At the PBE+D3(BJ) level, V_Mo^{×} in tantalum molybdenum selenide TaMoSe4 [P-6m2, No. 187] (24-atom cell) shows a density of states within about 0.4 eV of the Fermi level of 0.703 states/eV per atom.